{"formula": "Co3Fe4Pt", "sg": "Cmmm, orthorhombic", "xc": "PBEsol", "remark": "doubtful: it includes the strain energy of another functional's geometry", "ΔH_f [eV per atom]": 0.0}
{"formula": "AsBiO4", "sg": "Cmcm, orthorhombic", "xc": "PBE", "ΔH_f [eV per atom]": -1.3, "measured": "AsBiO4 (phase not stated): formation enthalpy = -795.21 kJ/mol (298.15 K)"}
{"formula": "ordered Ga0.5Al1.5O3", "sg": "R3, rhombohedral", "xc": "SevenNet-0 (machine-learned potential)", "ΔH_f [eV per atom]": -2.7}
{"formula": "CoDy2P2", "sg": "P-3m1, trigonal", "xc": "PBE", "ΔH_f [eV per atom]": -1.3}
{"formula": "CGeSn2", "sg": "P3m1, trigonal", "xc": "LDA", "ΔH_f [eV per atom]": 0.7}
{"formula": "Pd2Sb2Sr", "sg": "P4/nmm, tetragonal", "xc": "r2SCAN", "ΔH_f [eV per atom]": -0.8}
{"formula": "O8Ti2VZr", "sg": "Cm, monoclinic", "xc": "r2SCAN", "ΔH_f [eV per atom]": -3.3}
{"formula": "ordered InP0.4As0.6", "sg": "R3m, rhombohedral", "xc": "PET-MAD-S 1.6 (machine-learned potential)", "ΔH_f [eV per atom]": -0.4}
{"formula": "ordered PbTe0.5Se2.5", "sg": "C2/c, monoclinic", "xc": "LAK", "remark": "doubtful: it includes the strain energy of another functional's geometry", "ΔH_f [eV per atom]": -0.2}
{"formula": "Hg2ZnTe3", "sg": "I-4m2", "xc": "PET-OMat-S+D3(BJ) (machine-learned potential)", "ΔH_f [eV per atom]": -0.2}
{"formula": "WSeTe", "sg": "P-3m1", "xc": "LDA", "remark": "doubtful: it includes the strain energy of another functional's geometry", "ΔH_f [eV per atom]": -0.3}
{"formula": "ordered Si0.75Sn0.25", "sg": "Cm, monoclinic", "xc": "r2SCAN", "ΔH_f [eV per atom]": 0.5}
{"formula": "O6PbSrTi2", "sg": "Fm-3m, cubic", "xc": "PBEsol", "ΔH_f [eV per atom]": -2.8}
{"formula": "Co2HfPdSi4", "sg": "Pm, monoclinic", "xc": "PBEsol", "remark": "doubtful: it includes the strain energy of another functional's geometry", "ΔH_f [eV per atom]": -0.5}
{"formula": "BCr2FeMo3", "sg": "Fd-3m, cubic", "xc": "PBE", "ΔH_f [eV per atom]": 0.0}
{"formula": "AlGa2O6Sc", "sg": "Cm, monoclinic", "xc": "SevenNet-l3i5 (machine-learned potential)", "ΔH_f [eV per atom]": -2.5}
{"formula": "AsMnPPb", "sg": "P3m1, trigonal", "xc": "LDA", "ΔH_f [eV per atom]": 0.2}
{"formula": "rock-salt TiC", "sg": "Fm-3m", "xc": "rev-vdW-DF2", "ΔH_f [eV per atom]": -1.0, "measured": "formation enthalpy = -184.1 kJ/mol, or -0.95401 eV/atom (NaCl type, 298 K)"}
{"formula": "Hf3Ge3N8", "sg": "R3", "xc": "PET-OMat-S (machine-learned potential)", "ΔH_f [eV per atom]": -0.7}
{"formula": "CoGe4NiPd2", "sg": "Pm, monoclinic", "xc": "PBE", "ΔH_f [eV per atom]": -0.4}
{"formula": "Al2In", "sg": "I4/mmm, tetragonal", "xc": "PET-OMAD-S (machine-learned potential)", "ΔH_f [eV per atom]": 0.1}
{"formula": "Bi2CuO6Ti", "sg": "P4mm, tetragonal", "xc": "PBE+D3(BJ)", "ΔH_f [eV per atom]": -1.6}
{"formula": "FeO4YZn", "sg": "R3m, rhombohedral", "xc": "PBEsol", "ΔH_f [eV per atom]": -2.1}
{"formula": "Mg2PbSeTe2", "sg": "Imm2, orthorhombic", "xc": "r2SCAN", "ΔH_f [eV per atom]": -0.9}
{"formula": "O4SnZr", "sg": "Pnc2, orthorhombic", "xc": "revPBE", "remark": "doubtful: it includes the strain energy of another functional's geometry", "ΔH_f [eV per atom]": -2.3}
{"formula": "FeNi7", "sg": "Cmmm", "xc": "PBEsol", "ΔH_f [eV per atom]": 0.0}
{"formula": "rock-salt CSi", "sg": "Fm-3m, cubic", "xc": "r2SCAN+rVV10", "remark": "doubtful: it includes the strain energy of another functional's geometry", "ΔH_f [eV per atom]": 0.5, "measured": "CSi (3C, F-43m): formation enthalpy = -66.9 kJ/mol (300 K)"}
{"formula": "L21-AlNi2Ti", "xc": "PBE", "ΔH_f [eV per atom]": -0.6}
{"formula": "HfMoN5Nb2Zr", "sg": "Imm2, orthorhombic", "xc": "SevenNet-l3i5 (machine-learned potential)", "ΔH_f [eV per atom]": -1.1}
{"formula": "HfO8VZr2", "sg": "P3m1, trigonal", "xc": "rev-vdW-DF2", "ΔH_f [eV per atom]": -3.1}
{"formula": "Ag2AuZn", "sg": "Pmm2, orthorhombic", "xc": "PBE", "ΔH_f [eV per atom]": -0.1}
{"formula": "O4SiZr", "sg": "Pmma, orthorhombic", "xc": "r2SCAN", "ΔH_f [eV per atom]": -3.2, "measured": "O4SiZr (phase not stated): formation enthalpy = -2033.4 kJ/mol, or -3.5125 eV/atom (298 K)"}